When co-substituted layered hexagonal Al<sub>0.75</sub>Sc<sub>0.25</sub>N (no buckling allowed) with Hf at a cation fraction of 8.33% and C at an anion fraction of 8.33% (0 GPa, Al<sub>32</sub>Sc<sub>12</sub>Hf<sub>4</sub>C<sub>4</sub>N<sub>44</sub> quasirandom supercell, single configuration) is calculated with r²SCAN+rVV10, the effective coordination number of N is 4.4, the mean bond distance of N to its bonded neighbours is 2.016 Å, the effective coordination number of C is 4.8 and the mean bond distance of C to its bonded neighbours is 2.052 Å. When Al<sub>0.75</sub>Sc<sub>0.25</sub>N (wurtzite), Zr content 6.25% of cation sites, compensating cation vacancies 2.08% of cation sites ((0001) film, +3% biaxial strain, one Al<sub>32</sub>Sc<sub>12</sub>Zr<sub>3</sub>N<sub>48</sub> SQS) is calculated with r²SCAN+rVV10, the effective coordination number of N is 3.8 and the mean bond distance of N to its bonded neighbours is 1.969 Å. We ran r²SCAN+rVV10 on rock-salt Al<sub>0.83</sub>Sc<sub>0.17</sub>N doped with 16.7 at.% In (cation basis) (0 GPa, Al<sub>32</sub>Sc<sub>8</sub>In<sub>8</sub>N<sub>48</sub> quasirandom supercell, single configuration) and found that its effective coordination number of N is 5.6 and its mean bond distance of N to its bonded neighbours is 2.100 Å. We ran r²SCAN+rVV10 on wurtzite Al0.67Sc0.33N with In on 12.5% of the cation sites (stress-free, one quasi-random Al26Sc16In6N48 cell) and found that its effective coordination number of N is 3.7 and its mean bond distance of N to its bonded neighbours is 1.972 Å. We ran r²SCAN+rVV10 on zinc blende AlN with Mg on 4.17% of the cation sites and Ta on 2.08% of the cation sites (stress-free, one quasi-random Al45Mg2TaN48 cell) and found that its effective coordination number of N is 4.0 and its mean bond distance of N to its bonded neighbours is 1.897 Å. We ran r²SCAN+rVV10 on planar-constrained hexagonal h-Al<sub>0.83</sub>Sc<sub>0.17</sub>N with 2.08% of the cations replaced by La (0 GPa, Al<sub>39</sub>Sc<sub>8</sub>LaN<sub>48</sub> quasirandom supercell, single configuration) and found that its effective coordination number of N is 4.5 and its mean bond distance of N to its bonded neighbours is 1.984 Å. We ran r²SCAN+rVV10 on wz-AlN:Mg,Hf with 4.17% Mg and 4.17% Hf as percentages of all cation sites (0 GPa, Al<sub>44</sub>Mg<sub>2</sub>Hf<sub>2</sub>N<sub>48</sub> quasirandom supercell, single configuration) and found that its effective coordination number of N is 3.9 and its mean bond distance of N to its bonded neighbours is 1.901 Å. When wz-AlN:Mg,Ti with 16.7% Mg and 16.7% Ti as percentages of all cation sites ((0001) film, 0% biaxial strain, one Al<sub>32</sub>Mg<sub>8</sub>Ti<sub>8</sub>N<sub>48</sub> SQS) is calculated with r²SCAN+rVV10, the effective coordination number of N is 3.8 and the mean bond distance of N to its bonded neighbours is 1.915 Å.